First-principles data

Task: estimate the r²SCAN result for a (001)-oriented surface of tetragonal PdTa [P4/nmm, tetragonal] (top layer Pd, then Ta).
Answer: tensile surface stress τ averaged over in-plane directions 3.8 N/m

Q: What does r²SCAN give for a (100)-oriented surface of tetragonal FeGe2 [I4/mcm, tetragonal] (top layer Ge, then Fe)?
A: The tensile surface stress τ averaged over in-plane directions is 0.0 N/m.

Q: What does r²SCAN give for a (110)-oriented surface of cubic SnLa3 [Pm-3m, cubic] (top layer half a plane of LaSn, then 2 La)?
A: The tensile surface stress τ averaged over in-plane directions is 1.2 N/m.

Task: estimate the r²SCAN result for the (001) surface of LuCu2Si2 [I4/mmm] (ending in half a plane of Lu over Si).
Answer: tensile surface stress τ averaged over in-plane directions 1.1 N/m

Task: estimate the r²SCAN result for a (311)-oriented surface of monoclinic Ga2In5Mg5 [C2/m, monoclinic] (top layer Ga2In5Mg5, then Ga2In5Mg5).
Answer: tensile surface stress τ averaged over in-plane directions 1.0 N/m

Q: What does r²SCAN give for a (01-12)-oriented surface of trigonal Ta2SrBa3O9 [P-3m1, trigonal] (top layer half a plane of O, then Ta)?
A: The tensile surface stress τ averaged over in-plane directions is -0.1 N/m.

Task: estimate the r²SCAN result for a (103)-oriented surface of tetragonal Cu2SmGe2 [I4/mmm, tetragonal] (top layer Cu, then Ge).
Answer: tensile surface stress τ averaged over in-plane directions 0.3 N/m

Q: What does r²SCAN give for the (001) surface of TaCoP [Pnma] (ending in Co over P)?
A: The tensile surface stress τ averaged over in-plane directions is 2.8 N/m.

Task: estimate the r²SCAN result for a (10-11)-oriented surface of rhombohedral RuSrO3 [R-3c, rhombohedral] (top layer half a plane of SrO, then O).
Answer: tensile surface stress τ averaged over in-plane directions 0.3 N/m

Task: estimate the r²SCAN result for a (20-1)-oriented surface of monoclinic HfCu2Sr2S5 [C2/m, monoclinic] (top layer half a plane of HfS2, then Cu).
Answer: tensile surface stress τ averaged over in-plane directions -0.7 N/m

Task: estimate the r²SCAN result for a (130)-oriented surface of orthorhombic AlNb3C [Cmcm, orthorhombic] (top layer Al, then 3 Nb).
Answer: tensile surface stress τ averaged over in-plane directions 2.1 N/m

Task: estimate the r²SCAN result for the (110) surface of FeTe2 [Pa-3] (ending in half a plane of Te over FeTe and Te).
Answer: tensile surface stress τ averaged over in-plane directions 0.3 N/m

Q: What does r²SCAN give for a (001)-oriented surface of monoclinic AlLiCl4 [P21/c, monoclinic] (top layer 2 Cl, then Li)?
A: The tensile surface stress τ averaged over in-plane directions is 0.0 N/m.

Q: What does r²SCAN give for a (10-10)-oriented surface of hexagonal GaTaTiC [P63mc, hexagonal] (top layer Ga (out of TiTaGa), then TiTa (out of TiTaGa) and 2 C)?
A: The tensile surface stress τ averaged over in-plane directions is 1.7 N/m.

Task: estimate the r²SCAN result for a (10-11)-oriented surface of hexagonal Mg2La [P63/mmc, hexagonal] (top layer half a plane of Mg, then 2 Mg).
Answer: tensile surface stress τ averaged over in-plane directions 0.7 N/m

Q: What does r²SCAN give for a (110)-oriented surface of tetragonal CoZr2 [I4/mcm, tetragonal] (top layer half a plane of Zr, then Zr)?
A: The tensile surface stress τ averaged over in-plane directions is 1.8 N/m.